formula & system & method & remark & result \\
\hline
the gas-phase ligand exchange SiHCl3 + BBr3 → SiHBrCl2 + BBr2Cl & - & PW6B95-D3(BJ)//ωB97X-D3(BJ) & not checked against measurements & enthalpy of reaction at 298 K -5.0 kJ mol⁻¹ \\
the gas-phase silylation Cu(iPr-amd) + SiHCl3 → Cu(SiCl3) + HiPr-amd & HiPr-amd: N,N'-diisopropylacetamidine, iPr-amd: N,N'-diisopropylacetamidinate & ωB97M-V//ωB97X-D3(BJ) & not checked against measurements & enthalpy of reaction at 298 K -19.1 kJ mol⁻¹; Δ$_{r}$G(100 °C, 1 bar) -25.6 kJ mol⁻¹; Δ$_{r}$G(200 °C, 1 bar) -27.3 kJ mol⁻¹; Δ$_{r}$G(300 °C, 1 bar) -29.0 kJ mol⁻¹; Δ$_{r}$G(400 °C, 1 bar) -30.6 kJ mol⁻¹ \\
gas-phase proton-transfer reaction Nb(CH$_{3}$)$_{3}$Cl$_{2}$ + HI → Nb(CH$_{3}$)$_{3}$ClI + HCl & - & PW6B95-D3(BJ)//ωB97X-D3(BJ) & the same calculation in ωB97M-V missed its lab check on transition metals' reaction enthalpies & enthalpy of reaction at 298 K 15.8 kJ mol⁻¹ \\
gas-phase formation of TaH$_{4}$I and SiH$_{3}$I from TaH$_{3}$I$_{2}$ and SiH$_{4}$ via ligand exchange & - & PW6B95-D3(BJ)//ωB97X-D3(BJ) & not checked against measurements & enthalpy of reaction at 298 K 119.5 kJ mol⁻¹ \\
gas-phase protonolysis of MeCpPtMe3 by CH$_{3}$CH$_{2}$OH, giving Pt(CH$_{3}$CH$_{2}$O)(CH$_{3}$)$_{3}$ and MeCpH & MeCpH: 1-methylcyclopentadiene & PBE0-D3(BJ)//ωB97X-D3(BJ) & the same calculation in ωB97M-V missed its lab check on transition metals' reaction enthalpies & enthalpy of reaction at 298 K 144.5 kJ mol⁻¹ \\
the gas-phase ligand exchange TaH3Cl2 + AlH3 → TaH4Cl + AlH2Cl & - & r2SCAN-D4//ωB97X-D3(BJ) & not checked against measurements & enthalpy of reaction at 298 K 48.4 kJ mol⁻¹ \\
oxidative addition RuCl₄(g) + HI(g) → RuHCl₄I(g) & - & PW6B95-D3(BJ)//ωB97X-D3(BJ) (ωB97X-V for some structures) & the same calculation in ωB97M-V missed its lab check on transition metals' reaction enthalpies; a ground state's spin is unsure; spin-contaminated; a species has a lower, rearranged form & enthalpy of reaction at 298 K 88.3 kJ mol⁻¹ \\
gas-phase proton-transfer reaction SiHCl(CH$_{3}$)$_{2}$ + HCl → SiHCl$_{2}$CH$_{3}$ + CH$_{4}$ & - & ωB97M-V//ωB97X-D3(BJ) & - & enthalpy of reaction at 298 K -94.1 kJ mol⁻¹; Δ$_{r}$G(100 °C, 1 bar) -91.8 kJ mol⁻¹; Δ$_{r}$G(200 °C, 1 bar) -91.0 kJ mol⁻¹; Δ$_{r}$G(300 °C, 1 bar) -90.0 kJ mol⁻¹; Δ$_{r}$G(400 °C, 1 bar) -88.8 kJ mol⁻¹ \\
gas-phase protolysis Ti(CH3)2Cp2 + HCOOH → Ti(HCOO)(CH3)Cp2 + CH4 & - & PW6B95-D3(BJ)//ωB97X-D3(BJ) & the same calculation in ωB97M-V missed its lab check on transition metals' reaction enthalpies & enthalpy of reaction at 298 K -167.8 kJ mol⁻¹ \\
gas-phase protonolysis of (MeCp)Rh(chd) by CH$_{3}$CH$_{2}$OH, giving Rh(CH$_{3}$CH$_{2}$O)(chd) and MeCpH & MeCpH: 1-methylcyclopentadiene, chd: 1,3-cyclohexadiene & PW6B95-D3(BJ)//ωB97X-D3(BJ) & the same calculation in ωB97M-V missed its lab check on transition metals' reaction enthalpies & enthalpy of reaction at 298 K 170.1 kJ mol⁻¹ \\
the gas-phase protolysis Ti(N(CH3)2)3Cp + N2H4 → Ti(N(CH3)2)3(NH2NH) + CpH & - & PBE0-D3(BJ)//ωB97X-D3(BJ) & the same calculation in ωB97M-V missed its lab check on transition metals' reaction enthalpies & enthalpy of reaction at 298 K 42.4 kJ mol⁻¹ \\
gas-phase formation of In(CH$_{3}$)$_{2}$F and SiF$_{3}$CH$_{3}$ from In(CH$_{3}$)$_{3}$ and SiF$_{4}$ via ligand exchange & - & PBE0-D3(BJ)//ωB97X-D3(BJ) & not checked against measurements & enthalpy of reaction at 298 K 5.5 kJ mol⁻¹ \\
gas-phase proton-transfer reaction Hf(CH$_{3}$O)$_{2}$(NH$_{2}$)$_{2}$ + NH$_{3}$ → Hf(CH$_{3}$O)(NH$_{2}$)$_{3}$ + CH$_{3}$OH & - & r2SCAN-D4//ωB97X-D3(BJ) & the same calculation in ωB97M-V missed its lab check on transition metals' reaction enthalpies & enthalpy of reaction at 298 K 75.5 kJ mol⁻¹ \\
gas-phase formation of Ti(CH$_{3}$)F$_{3}$ and Ga(CH$_{3}$)$_{2}$F from TiF$_{4}$ and Ga(CH$_{3}$)$_{3}$ via ligand exchange & - & CCSD(T)//ωB97X-D3(BJ) & not checked against measurements & enthalpy of reaction at 298 K 54.9 kJ mol⁻¹ \\
insertion reaction CoCl$_{2}$ + SiCl$_{2}$ → Co(SiCl$_{3}$)Cl in the gas phase & - & PBE0-D3(BJ)//ωB97X-D3(BJ) & the same calculation in ωB97M-V missed its lab check on transition metals' reaction enthalpies; a ground state's spin is unsure & enthalpy of reaction at 298 K -113.7 kJ mol⁻¹ \\
gas-phase protolysis Ni(EtCp)2 + HCl → Ni(EtCp)Cl + EtCpH & EtCpH: 1-ethylcyclopentadiene & PW6B95-D3(BJ)//ωB97X-D3(BJ) & the same calculation in ωB97M-V missed its lab check on transition metals' reaction enthalpies & enthalpy of reaction at 298 K 8.8 kJ mol⁻¹ \\
gas-phase ligand exchange WH2Cp2 + Al(N(CH3)2)3 → WH(N(CH3)2)Cp2 + AlH(N(CH3)2)2 & - & PBE0-D3(BJ)//ωB97X-D3(BJ) & not checked against measurements & enthalpy of reaction at 298 K 105.5 kJ mol⁻¹ \\
the gas-phase ligand exchange TaH3Cl2 + BH3 → TaH4Cl + BH2Cl & - & PW6B95-D3(BJ)//ωB97X-D3(BJ) & not checked against measurements & enthalpy of reaction at 298 K 107.9 kJ mol⁻¹ \\
gas-phase oxidative addition Ir(MeCp) + GeH4 → IrH(GeH3)(MeCp) & - & ωB97M-V//ωB97X-D3(BJ) & this method missed its lab check on transition metals' reaction enthalpies; strong spin-orbit coupling is left out & enthalpy of reaction at 298 K -304.0 kJ mol⁻¹; Δ$_{r}$G(100 °C, 1 bar) -245.5 kJ mol⁻¹; Δ$_{r}$G(200 °C, 1 bar) -229.3 kJ mol⁻¹; Δ$_{r}$G(300 °C, 1 bar) -213.2 kJ mol⁻¹; Δ$_{r}$G(400 °C, 1 bar) -197.3 kJ mol⁻¹ \\
gas-phase oxidative addition Ir(MeCp) + H2S → IrH(MeCp)(SH) & - & PBE0-D3(BJ)//ωB97X-D3(BJ) & the same calculation in ωB97M-V missed its lab check on transition metals' reaction enthalpies; strong spin-orbit coupling is left out & enthalpy of reaction at 298 K -370.3 kJ mol⁻¹ \\
gas-phase formation of IrH$_{4}$F$_{2}$ and AlH$_{2}$F from IrH$_{3}$F$_{3}$ and AlH$_{3}$ via ligand exchange & - & CCSD(T)//ωB97X-D3(BJ) & not checked against measurements; a species has a lower, rearranged form; strong spin-orbit coupling is left out; a species is a high-lying quartet, not what would really form & enthalpy of reaction at 298 K -207.9 kJ mol⁻¹ \\
gas-phase proton-transfer reaction Ta(CH$_{3}$)$_{3}$Cl$_{2}$ + CH$_{3}$OH → Ta(CH$_{3}$O)(CH$_{3}$)$_{3}$Cl + HCl & - & ωB97M-V//ωB97X-D3(BJ) & this method missed its lab check on transition metals' reaction enthalpies & enthalpy of reaction at 298 K -16.3 kJ mol⁻¹; Δ$_{r}$G(100 °C, 1 bar) -12.1 kJ mol⁻¹; Δ$_{r}$G(200 °C, 1 bar) -10.8 kJ mol⁻¹; Δ$_{r}$G(300 °C, 1 bar) -9.6 kJ mol⁻¹; Δ$_{r}$G(400 °C, 1 bar) -8.5 kJ mol⁻¹ \\
gas-phase oxidative addition Rh(C$_{2}$H$_{4}$)$_{2}$(acac) + CH$_{4}$ → RhH(C$_{2}$H$_{4}$)$_{2}$(acac)(CH$_{3}$) & acac: acetylacetonate & PBE0-D3(BJ)//ωB97X-D3(BJ) & the same calculation in ωB97M-V missed its lab check on transition metals' reaction enthalpies; a species has a lower, rearranged form & enthalpy of reaction at 298 K 115.7 kJ mol⁻¹ \\
bimolecular gas-phase abstraction step SiH$_{3}$ + WOF$_{4}$ → SiH$_{3}$F + WOF$_{3}$ & - & PW6B95-D3(BJ)//ωB97X-D3(BJ) & the same calculation in ωB97M-V missed its lab check on transition metals' reaction enthalpies; strong spin-orbit coupling is left out & enthalpy of reaction at 298 K -89.8 kJ mol⁻¹ \\
gas-phase formation of GaH$_{2}$F and BH$_{2}$F from GaHF$_{2}$ and BH$_{3}$ via ligand exchange & - & CCSD(T)//ωB97X-D3(BJ) & not checked against measurements & enthalpy of reaction at 298 K -58.4 kJ mol⁻¹ \\
gas-phase proton-transfer reaction In(OH)$_{2}$F + H$_{2}$O → In(OH)$_{3}$ + HF & - & PW6B95-D3(BJ)//ωB97X-D3(BJ) & - & enthalpy of reaction at 298 K 32.0 kJ mol⁻¹ \\
gas-phase proton-transfer reaction Al(CH$_{3}$)$_{3}$ + CH$_{3}$SH → Al(CH$_{3}$S)(CH$_{3}$)$_{2}$ + CH$_{4}$ & - & PBE0-D3(BJ)//ωB97X-D3(BJ) & - & enthalpy of reaction at 298 K -115.6 kJ mol⁻¹ \\
gas-phase formation of HfH$_{4}$ and BH$_{2}$I from HfH$_{3}$I and BH$_{3}$ via ligand exchange & - & r2SCAN-D4//ωB97X-D3(BJ) & not checked against measurements & enthalpy of reaction at 298 K 128.9 kJ mol⁻¹ \\
gas-phase protolysis WH2Cp2 + CH3CH2OH → WH(CH3CH2O)Cp2 + H2 & - & r2SCAN-D4//ωB97X-D3(BJ) & the same calculation in ωB97M-V missed its lab check on transition metals' reaction enthalpies & enthalpy of reaction at 298 K -0.3 kJ mol⁻¹ \\
the gas-phase insertion MoOCl4 + GeH2 → MoO(GeH2Cl)Cl3 & - & ωB97M-V//ωB97X-D3(BJ) & this method missed its lab check on transition metals' reaction enthalpies & enthalpy of reaction at 298 K -222.2 kJ mol⁻¹; Δ$_{r}$G(100 °C, 1 bar) -168.0 kJ mol⁻¹; Δ$_{r}$G(200 °C, 1 bar) -152.9 kJ mol⁻¹; Δ$_{r}$G(300 °C, 1 bar) -137.7 kJ mol⁻¹; Δ$_{r}$G(400 °C, 1 bar) -122.7 kJ mol⁻¹ \\
gas-phase abstraction SiH(N(CH3)2)3 + Br → SiH(N(CH2)(CH3))(N(CH3)2)2 + HBr & - & PW6B95-D3(BJ)//ωB97X-D3(BJ) & - & enthalpy of reaction at 298 K 11.8 kJ mol⁻¹ \\
protonolysis reaction Al(CH₃)Cl₂(g) + HCl(g) → AlCl₃(g) + CH₄(g) & - & CCSD(T)//ωB97X-D3(BJ) & - & enthalpy of reaction at 298 K -140.7 kJ mol⁻¹ \\